{"formula": "vanadium tungsten nitride (VWN₂)", "sg": "P3m1, trigonal", "case": "neutral W vacancy (Vac_W) (site 3 of 3), 48-atom cell", "xc": "mBEEF", "average DOS within approximately ±0.4 eV of the Fermi level [states/eV per atom]": 0.357}
{"formula": "Zn₆Mg₂S₇Se", "sg": "Cm, monoclinic", "case": "In atom occupying a Zn lattice site (InZn) (site 1 of 6), 1 in 12", "xc": "r2SCAN+SOC", "energy of substitution [eV]": 1.85}